1. Sr + Te system (two neutral atoms in free space), lowest electronic state found, classical scattering, repulsive part of the potential, vs. center-of-mass energy: scalar-relativistic LDA (remark: not checked against measurements) momentum-transport cross section for collisions at 100 eV 5.64 Å², momentum-transport cross section for collisions at 300 eV 3.44 Å², momentum-transport cross section for collisions at 1000 eV 1.86 Å², momentum-transport cross section for collisions at 3000 eV 0.985 Å²
2. an isolated pair of neutral Ru and Sb atoms, lowest electronic state found, classical scattering by the repulsive part of the potential, by centre-of-mass energy: scalar-relativistic r2SCAN (remark: not checked against measurements) momentum-transport cross section for collisions at 100 eV 5.34 Å², momentum-transport cross section for collisions at 300 eV 3.45 Å², momentum-transport cross section for collisions at 1000 eV 1.92 Å², momentum-transport cross section for collisions at 3000 eV 1.05 Å²
3. Tc + In system (two neutral atoms in free space), lowest electronic state found, classical scattering, repulsive part of the potential, vs. center-of-mass energy: scalar-relativistic MP2 (remark: not checked against measurements) momentum-transport cross section for collisions at 100 eV 5.17 Å², momentum-transport cross section for collisions at 300 eV 3.28 Å², momentum-transport cross section for collisions at 1000 eV 1.86 Å², momentum-transport cross section for collisions at 3000 eV 1.02 Å²
4. Li + Ru system (two neutral atoms in free space), lowest electronic state found, classical scattering, repulsive part of the potential, vs. center-of-mass energy: scalar-relativistic MP2 (remark: not checked against measurements) momentum-transport cross section for collisions at 100 eV 1.88 Å², momentum-transport cross section for collisions at 300 eV 1.00 Å², momentum-transport cross section for collisions at 1000 eV 0.443 Å², momentum-transport cross section for collisions at 3000 eV 0.173 Å²
5. an isolated pair of neutral Tc and Tl atoms, lowest electronic state found, classical scattering by the repulsive part of the potential, by centre-of-mass energy: scalar-relativistic LDA (remark: not checked against measurements) momentum-transport cross section for collisions at 100 eV 5.53 Å², momentum-transport cross section for collisions at 300 eV 3.57 Å², momentum-transport cross section for collisions at 1000 eV 2.07 Å², momentum-transport cross section for collisions at 3000 eV 1.17 Å²
6. Fe + Pt system (two neutral atoms in free space), lowest electronic state found, classical scattering, repulsive part of the potential, vs. center-of-mass energy: scalar-relativistic CCSD(T) (remark: not checked against measurements; less sure, as one determinant describes the pair poorly) momentum-transport cross section for collisions at 100 eV 4.18 Å²
7. Ar + Ga system (two neutral atoms in free space), lowest electronic state found, classical scattering, repulsive part of the potential, vs. center-of-mass energy: scalar-relativistic ωB97M-V (remark: not checked against measurements) momentum-transport cross section for collisions at 100 eV 3.60 Å², momentum-transport cross section for collisions at 300 eV 2.03 Å², momentum-transport cross section for collisions at 1000 eV 1.03 Å², momentum-transport cross section for collisions at 3000 eV 0.501 Å²
8. Ne + Cs system (two neutral atoms in free space), lowest electronic state found, classical scattering, repulsive part of the potential, vs. center-of-mass energy: scalar-relativistic Hartree-Fock (remark: not checked against measurements; the basis may hold a barely bound electron too tightly) momentum-transport cross section for collisions at 3000 eV 0.499 Å²
9. F + Cl system (two neutral atoms in free space), lowest electronic state found, classical scattering, repulsive part of the potential, vs. center-of-mass energy: scalar-relativistic r2SCAN (remark: not checked against measurements) momentum-transport cross section for collisions at 100 eV 2.07 Å², momentum-transport cross section for collisions at 300 eV 1.24 Å², momentum-transport cross section for collisions at 1000 eV 0.551 Å², momentum-transport cross section for collisions at 3000 eV 0.219 Å²
10. Co + Pd system (two neutral atoms in free space), lowest electronic state found, classical scattering, repulsive part of the potential, vs. center-of-mass energy: scalar-relativistic CCSD(T) (remark: not checked against measurements; less sure, as one determinant describes the pair poorly) momentum-transport cross section for collisions at 100 eV 3.91 Å², momentum-transport cross section for collisions at 300 eV 2.47 Å², momentum-transport cross section for collisions at 1000 eV 1.39 Å², momentum-transport cross section for collisions at 3000 eV 0.758 Å²
11. an isolated pair of neutral B and Sr atoms, lowest electronic state found, classical scattering by the repulsive part of the potential, by centre-of-mass energy: scalar-relativistic LDA (remark: not checked against measurements) momentum-transport cross section for collisions at 100 eV 2.48 Å², momentum-transport cross section for collisions at 300 eV 1.35 Å², momentum-transport cross section for collisions at 1000 eV 0.588 Å², momentum-transport cross section for collisions at 3000 eV 0.241 Å²
12. an isolated pair of neutral Ti and Co atoms, lowest electronic state found, classical scattering by the repulsive part of the potential, by centre-of-mass energy: scalar-relativistic LDA (remark: not checked against measurements) momentum-transport cross section for collisions at 100 eV 2.80 Å², momentum-transport cross section for collisions at 300 eV 1.78 Å², momentum-transport cross section for collisions at 1000 eV 0.991 Å², momentum-transport cross section for collisions at 3000 eV 0.507 Å²
13. an isolated pair of neutral Zn and Tl atoms, lowest electronic state found, classical scattering by the repulsive part of the potential, by centre-of-mass energy: scalar-relativistic CCSD(T) (remark: not checked against measurements) momentum-transport cross section for collisions at 100 eV 4.80 Å², momentum-transport cross section for collisions at 300 eV 3.11 Å²
14. Li + Cu system (two neutral atoms in free space), lowest electronic state found, classical scattering, repulsive part of the potential, vs. center-of-mass energy: scalar-relativistic MP2 (remark: not checked against measurements) momentum-transport cross section for collisions at 100 eV 1.49 Å², momentum-transport cross section for collisions at 300 eV 0.759 Å², momentum-transport cross section for collisions at 1000 eV 0.307 Å², momentum-transport cross section for collisions at 3000 eV 0.119 Å²
15. Br + Ru system (two neutral atoms in free space), lowest electronic state found, classical scattering, repulsive part of the potential, vs. center-of-mass energy: scalar-relativistic Hartree-Fock (remark: not checked against measurements) momentum-transport cross section for collisions at 100 eV 4.66 Å², momentum-transport cross section for collisions at 300 eV 2.98 Å², momentum-transport cross section for collisions at 1000 eV 1.61 Å², momentum-transport cross section for collisions at 3000 eV 0.844 Å²
16. an isolated pair of neutral Ba and Tl atoms, lowest electronic state found, classical scattering by the repulsive part of the potential, by centre-of-mass energy: scalar-relativistic MP2 (remark: not checked against measurements) momentum-transport cross section for collisions at 100 eV 6.35 Å², momentum-transport cross section for collisions at 300 eV 4.07 Å², momentum-transport cross section for collisions at 1000 eV 2.37 Å², momentum-transport cross section for collisions at 3000 eV 1.32 Å²